Task: estimate the HISS result for Ni3MnMg2 (10-10) (#194) (slab thickness = 8.4 Å).
Answer: magnetization M 0.93 μ_B/atom

Task: estimate the r2SCAN result for Au3CuTi2 (#99).
Answer: magnetization M 0.17 μ_B/atom

Q: What does HSE06 give for Co3FeGe (110) (#63) (slab thickness = 7.6 Å)?
A: The magnetization M is 1.70 μ_B/atom.

Q: What does vdW-DF-C09 give for Co4LaCaP4 (101) (#123) (slab thickness = 7.1 Å)?
A: The magnetization M is 0.00 μ_B/atom.